Computed values

calcium lanthanum cobalt oxide (CaLa2CoO6) in R-3, No. 148 by GGA-PBEsol => K0 140 GPa
intermetallic Co2NiPd in P4/nmm, No. 129 by PET-OMat-S (machine-learned potential) => K0 178 GPa
intermetallic V3Fe2 in C2/m, No. 12 by GGA-PBEsol => K0 245 GPa
intermetallic FeRh2Al3 in P4/mmm, No. 123 by MACE-MPA-0 (machine-learned potential) => K0 193 GPa
C9H4ClN3S2 in P2_1/c, No. 14 by rVV10 => K0 14 GPa
potassium bismuth fluoride (KBiF6) in R-3, No. 148 by N12 => K0 13 GPa
Sr2AuO2I in R-3m, on the lattice of Ba2AuO2I by MACE-MPA-0 (machine-learned potential) => K0 20 GPa
intermetallic La4Tl3 in R-3, No. 148 by GGA-PBEsol => K0 48 GPa
intermetallic V5MoRu4 in P4/mmm, No. 123 by MACE-MPA-0 (machine-learned potential) => K0 237 GPa
β-RbCuC2 by SOGGA11 (remark: doubtful: it relaxed to a cell whose proportions differ from the given one's by over 8%) => K0 21 GPa
yttrium scandium indium nitride (YSc2In2N5) in C2/m, No. 12 by MACE-MPA-0 (machine-learned potential) => K0 168 GPa
intermetallic RhCu3Al6 in P3m1, No. 156 by GGA-PBEsol => K0 125 GPa
ScPdLiAl in F-43m, on the lattice of ScNiLiAl by MACE-MPA-0 (machine-learned potential) => K0 124 GPa
BaTiH4 in R-3m by HSE => K0 61 GPa
CaZrWO6 in P312 by r²SCAN => K0 110 GPa
Hf3C2N in P-3m1, No. 164 by HSE => K0 258 GPa